Simulation summary

HSE06 predicts that AsS₁₀Ta₂ (P2₁2₁2) has an average in-plane hole effective mass (HSE06) of 2.08 m0.

HSE06 predicts that Bi₅LaO₉ (Cm) has an average in-plane hole effective mass (HSE06) of 1.79 m0.